Calculated properties

Sc4PdCu2Ga in R-3m, neutral Ga-on-Sc antisite (8-fold site), 32-atom cell, from the pure elements | r²SCAN | energy of formation 0.8 eV
Hg2Zn4SeTe5 in P3m1, #156, neutral point defect v_Te (site 1 of 5), 36-atom cell, μi = μi(pure element) | r²SCAN | energy of formation 3.1 eV
ordered Ge2.5Si4.5C in Pmm2, #25, neutral point defect Cu_i, 32-atom cell, μi = μi(pure element) | HSE (remark: doubtful: it includes the strain energy of another functional's geometry) | energy of formation 1.8 eV
MgPd2Au5 in Pbam, #55, neutral point defect Au_Pd, 32-atom cell, μi = μi(pure element) | GGA-PBEsol | energy of formation 0.3 eV
ZrPd14In in P4/mmm, #123, neutral point defect v_Pd (site 5 of 5), 32-atom cell, μi = μi(pure element) | TM (remark: doubtful: it includes the strain energy of another functional's geometry) | energy of formation 1.9 eV
Ca2MgCu2 in P-3m1, #164, neutral point defect N_i, 30-atom cell, μi = μi(pure element) | GGA-PBEsol (remark: doubtful) | energy of formation -1.6 eV
Li2BaMnV2O8 in P-3, #147, neutral point defect Va_Li, 42-atom cell, μi = μi(pure element) | r²SCAN | energy of formation 3.4 eV
ScZn2Ge in P4/mmm, #123, neutral point defect v_Sc, 32-atom cell, μi = μi(pure element) | HSE (remark: doubtful: it includes the strain energy of another functional's geometry) | energy of formation 2.6 eV
ordered CdS0.6Se0.4 in C2, #5, neutral point defect v_S (site 2 of 2), 30-atom cell, μi = μi(pure element) | LDA (remark: doubtful: it includes the strain energy of another functional's geometry) | energy of formation 3.2 eV
ordered InAs0.375Sb0.625 in R3m, #160, neutral point defect v_Sb (site 4 of 5), 48-atom cell, μi = μi(pure element) | HSE (remark: doubtful: it includes the strain energy of another functional's geometry) | energy of formation 2.7 eV
ordered In0.375Ga0.625P in Amm2, #38, neutral point defect v_P (site 2 of 5), 32-atom cell, μi = μi(pure element) | r²SCAN | energy of formation 2.9 eV
RbMgIrCl6 in P312, #149, neutral point defect v_Cl, 27-atom cell, μi = μi(pure element) | r2SCAN+D3(BJ)-ATM | energy of formation 3.1 eV